First-principles data

| compound | symmetry | system | functional | specific surface energy [J/m²] |
|---|---|---|---|---|
| BaSn₃S₄ | Pm, #6 | (111) facet | r2SCAN+rVV10 | 0.46 |